First-principles data

Q: What does LDA+U give for a neutral P interstitial in MgV2P2O10 (C2/m) (30-atom cell)?
A: The cell spin magnetic moment is 6.998 μB and the largest local magnetic moment (spin contribution) is 2.258 μB.

Task: estimate the PBEsol+SOC result for Rh_Cd× in spinel CdO₄Rh₂ (28 atoms per supercell).
Answer: cell spin magnetic moment 2.979 μB, largest local magnetic moment (spin contribution) 1.709 μB and maximum absolute local orbital moment 0.251 μB

Task: estimate the optB88-vdW result for Pt_Mg in rock-salt MgO (1 out of 27).
Answer: cell spin magnetic moment 1.999 μB and largest local magnetic moment (spin contribution) 1.262 μB

Task: estimate the r²SCAN+D3(BJ) result for Cuᵢ× in monoclinic Cu₂H₃KO₁₀S₂ (C2/m) (36 atoms per supercell).
Answer: cell spin magnetic moment 3 μB and largest local magnetic moment (spin contribution) 0.621 μB

Task: estimate the r²SCAN+rVV10 result for Ga substituting for Mn in Y2MnSe4 (I41/amd) (1 in 4) (remark: doubtful: the moment doesn't fit the electron count, so bands are partly filled on this k-mesh).
Answer: cell spin magnetic moment 14.89 μB and largest local magnetic moment (spin contribution) 4.469 μB

Q: What does EV93 give for a neutral H vacancy (4-fold site) in CsNa2H3 (Immm) (30-atom cell)?
A: The cell spin magnetic moment is 1.001 μB and the largest local magnetic moment (spin contribution) is 0.019 μB.

Q: What does GGA-PBEsol give for Cᵢ× in trigonal CCr₂Hf₄N₅ (P-3m1) (48 atoms per supercell) (remark: doubtful)?
A: The cell spin magnetic moment is 13.51 μB.

Q: What does TPSS give for Mn_Sr× in rhombohedral B₂MnO₆Sr (R-3) (40 atoms per supercell)?
A: The cell spin magnetic moment is 17 μB and the largest local magnetic moment (spin contribution) is 4.535 μB.

Q: What does r²SCAN+rVV10 give for Mn substituting for Ge in HfGeO4 (I41/a) (1 in 4)?
A: The cell spin magnetic moment is 3 μB and the largest local magnetic moment (spin contribution) is 2.506 μB.

Task: estimate the GGA-PBEsol result for Sc_Ta in hexagonal Ba₄O₉Ta₂ (P6₃/m) (1 out of 4).
Answer: cell spin magnetic moment 2 μB and largest local magnetic moment (spin contribution) 0.358 μB

Task: estimate the r²SCAN result for Co_Fe in monoclinic AsFeO₄ (P2₁/c) (1 out of 8) (remark: not the ground state).
Answer: cell spin magnetic moment 39 μB and largest local magnetic moment (spin contribution) 3.972 μB

Task: estimate the r²SCAN+D4 result for As_S (next to 2 Cd and 2 Mg) in tetragonal CdMg₂S₅Zn₂ (I-4m2) (1 out of 25).
Answer: cell spin magnetic moment 1 μB and largest local magnetic moment (spin contribution) 0.373 μB

Task: estimate the GGA-PBEsol result for a neutral Cl vacancy in RbMnCl3 (Pm-3m) (40-atom cell) (remark: doubtful: the run may have ended in a false, metastable or unconverged electronic or spin state).
Answer: cell spin magnetic moment 0.000 μB

Q: What does GGA-PBEsol give for Pb_Ga in hexagonal GaO₃Y (P6₃cm) (1 out of 6) (remark: doubtful: the moment doesn't fit the electron count, so bands are partly filled on this k-mesh)?
A: The cell spin magnetic moment is 0.875 μB and the largest local magnetic moment (spin contribution) is 0.167 μB.

Q: What does r²SCAN+D3(BJ) give for P_Se (site 1 of 3) in trigonal S₇Se₃Sn₄Ti (P3m1) (P doping level: 16.7%) (remark: doubtful)?
A: The cell spin magnetic moment is 0.102 μB and the largest local magnetic moment (spin contribution) is 0.035 μB.

Q: What does OFR2 give for Ni_Ga in 2H-AsGa (1 out of 18) (remark: doubtful: the moment doesn't fit the electron count, so bands are partly filled on this k-mesh)?
A: The cell spin magnetic moment is 1.499 μB and the largest local magnetic moment (spin contribution) is 0.787 μB.

Q: What does PBEsol+SOC give for Ru_Nb in ilmenite-type LiNbO₃ (R-3) (1 out of 8)?
A: The cell spin magnetic moment is 2.987 μB, the largest local magnetic moment (spin contribution) is 1.835 μB and the maximum absolute local orbital moment is 0.034 μB.

Task: estimate the DFT-LDA result for S_P (site 1 of 3) in trigonal Al₂B₆N₅P₃ (P3m1) (S doping level: 16.7%) (remark: doubtful).
Answer: cell spin magnetic moment 0.166 μB and largest local magnetic moment (spin contribution) 0.013 μB

Task: estimate the r²SCAN+D3(BJ)-ATM result for V_Cl× (2-fold site) in monoclinic AgCl₃K (C2/c) (30 atoms per supercell) (remark: doubtful).
Answer: cell spin magnetic moment 1 μB

Task: estimate the LAK result for V_As× (site 4 of 4) in rhombohedral Al₇As₄P₃ (R3m) (42 atoms per supercell) (remark: doubtful).
Answer: cell spin magnetic moment 0.333 μB and largest local magnetic moment (spin contribution) 0.022 μB

Task: estimate the AM05 result for N_O in cubic IK₂LaO₆ (Fm-3m) (N doping level: 16.7%).
Answer: cell spin magnetic moment 1 μB and largest local magnetic moment (spin contribution) 0.517 μB

Task: estimate the GGA-PBEsol result for a neutral Nb-on-Co antisite in Sr2CoNbO6 (Fm-3m) (40-atom cell).
Answer: cell spin magnetic moment 2 μB and largest local magnetic moment (spin contribution) 0.596 μB

Task: estimate the GGA-PBEsol result for a neutral Zr vacancy in ZrCrB (P4/nmm) (24-atom cell) (remark: doubtful).
Answer: cell spin magnetic moment 0.641 μB

Task: estimate the r²SCAN+rVV10 result for Tl_Hg in trigonal HgMg₃Te₆Zn₂ (P3m1) (1 out of 4) (remark: doubtful: the moment doesn't fit the electron count, so bands are partly filled on this k-mesh).
Answer: cell spin magnetic moment 0.556 μB and largest local magnetic moment (spin contribution) 0.101 μB